Simulation summary

Q: What does PBEsol give for BaAuZn₂Ga (Fmm2)?
A: The calculated band gap is 0.00 eV.

Task: estimate the HSE06 result for the (001) TiPdSi surface (Pnma) (3.7 Å film).
Answer: calculated band gap 0.00 eV

Q: What does HSE06 give for the (110) BaSr₂CrF₈ surface (P1̄) (7.1 Å film)?
A: The calculated band gap is 4.72 eV.

Task: estimate the HSE06@PBE result for K₃P (potassium phosphide) (P6₃/mmc).
Answer: calculated band gap 0.93 eV

Q: What does r²SCAN give for Ca₃La₆BC₂Sn₃ (C2/m)?
A: The calculated band gap is 0.00 eV.

Q: What does HSE06 give for the (100) NbNi₈ surface (I4/mmm) (11.2 Å film)?
A: The calculated band gap is 0.00 eV.

Task: estimate the r²SCAN result for Cs2HgSnTe4 (I-42m).
Answer: calculated band gap 1.01 eV

Q: What does HSE06 give for the (101̄0) Mg₆PtAg₂ surface (P3̄m1) (16.2 Å film)?
A: The calculated band gap is 0.00 eV.

Q: What does HSE12 give for the (010) BeZnTe₂ surface (Pna2₁) (16.5 Å film)?
A: The calculated band gap is 3.05 eV.

Q: What does HSE06 give for the (010) surface of CaMgPd (Pnma) (8.6 Å film)?
A: The calculated band gap is 0.00 eV.

Q: What does rev-vdW-DF2 give for the (101) SrCa₂Au₃ surface (P4/mmm) (13.8 Å film)?
A: The calculated band gap is 0.00 eV.

Task: estimate the r²SCAN result for a slab cut parallel to the (110) plane of Zr₅NO₂ (about 10 Å thick (on the ordered crystal's own axes)).
Answer: calculated band gap 0.00 eV

Task: estimate the AK13 result for SrV₂O₆ (strontium metavanadate) (C2/m).
Answer: calculated band gap 2.63 eV

Q: What does r²SCAN give for Mg₃TaPd₄ (P4/mmm)?
A: The calculated band gap is 0.00 eV.

Task: estimate the r²SCAN result for the (112̄0) LaCuS₂ surface (P3m1) (12.1 Å film).
Answer: calculated band gap 1.77 eV

Q: What does PBEsol+DMFT give for ordered TaW₀.₅Mo₀.₅ (P4/mmm)?
A: The calculated band gap is 0.00 eV.

Task: estimate the HISS result for the (010) surface of W5Ag (Cmmm) (13.9 Å film).
Answer: calculated band gap 0.00 eV

Task: estimate the HSE06 result for NiPt₅Al₂ (I4/mmm).
Answer: calculated band gap 0.00 eV

Q: What does r2SCAN+SOC give for the (100) surface of Cs2ZnSnTe4 (I-42m) (9.0 Å film)?
A: The calculated band gap is 1.58 eV.

Task: estimate the PBEsol+D3(BJ) result for ordered BaGeAs₁.₅P₀.₅ (C2).
Answer: calculated band gap 0.00 eV

Q: What does HSE06 give for AgZnGaTe3 (Cm)?
A: The calculated band gap is 0.90 eV.

Task: estimate the PBEsol result for the (110) surface of MoRh4 (I4/m) (4.3 Å film).
Answer: calculated band gap 0.00 eV

Task: estimate the r²SCAN result for the (112̄0) Mg₂Pb₃S₄Se surface (R3̄m) (6.0 Å film).
Answer: calculated band gap 0.47 eV

Q: What does r²SCAN give for LaY5Ni4Au4 (P1)?
A: The calculated band gap is 0.00 eV.